According to r2SCAN meta-GGA, L12 Pd3Yb has a mean Bader charge on ytterbium atoms of 1.53 e and a mean Bader charge on palladium atoms of -0.51 e.
At the r2SCAN meta-GGA level, GaHfNi2 in P63/mmc shows a mean Bader charge on nickel atoms of -0.86 e, a mean Bader charge on hafnium atoms of 1.70 e and a mean Bader charge on gallium atoms of 0.01 e.
At the r2SCAN meta-GGA level, Au4CaCuGa2 in R-3m shows a mean Bader charge on calcium atoms of 1.46 e, a mean Bader charge on copper atoms of 0.36 e, a mean Bader charge on gold atoms of -0.73 e and a mean Bader charge on gallium atoms of 0.56 e.
According to r2SCAN meta-GGA, Au5FePd6 in Cmmm has a mean Bader charge on iron atoms of 0.94 e, a mean Bader charge on palladium atoms of -0.03 e and a mean Bader charge on gold atoms of -0.16 e.